First-principles data

| compound | space group | case | functional | remark | result |
|---|---|---|---|---|---|
| KMnSe2 | I-4m2, #119 | - | DFT-r2SCAN | - | lowest Γ-point phonon frequency excluding acoustic modes (imaginary reported as negative) 75.23 cm^-1 |
| CaLaPdZn2 | C2 | - | DFT-PBEsol | - | volume 21.7 Å³ per atom |
| Rh3Zn | Pm-3m, #221 | - | HSEsol+SOC | - | electronic density of states near the Fermi level (within about 0.2 eV) 0.646 states/eV per atom; avg. Fermi velocity v_F 5.191 10⁵ m/s |
| Zr3GeO8 | Pmmm | - | DFT-PBEsol | - | harmonic average of the effective mass of holes over crystal directions 2.071 m_e; Hill-averaged shear modulus G_H 94.81 GPa; Young's modulus (Voigt–Reuss–Hill average) 247.1 GPa; ν (Hill average) 0.303; polycrystalline longitudinal elastic wave velocity v_l 7.828 km s⁻¹ |
| ordered Al0.5In0.5OCl | Pmm2, #25 | - | r²SCAN+rVV10 | - | calculated band gap 3.93 eV |
| CaZr2Pd2 | I4/mmm | - | DFT (LDA) | - | electronic density of states near the Fermi level (within about 0.2 eV) 0.603 states/eV per atom |
| MgNiAl2 | Cmcm, #63 | - | DFT (LDA) | - | formation energy from the elements -0.39 eV atom⁻¹ |
| 3R-NbS2 | R3m | +1% biaxial strain in the (0001) plane, other dimensions held | GFN1-xTB (tight binding) | doubtful: it relaxed to a cell whose proportions differ from the given one's by over 8% | electronic density of states near the Fermi level (within about 0.2 eV) 1.464 states/eV per atom; avg. Fermi velocity v_F 1.109 10⁵ m/s; strain-induced change in total energy 1.931 meV/atom; average in-plane stress (tensile positive) 1.397 GPa |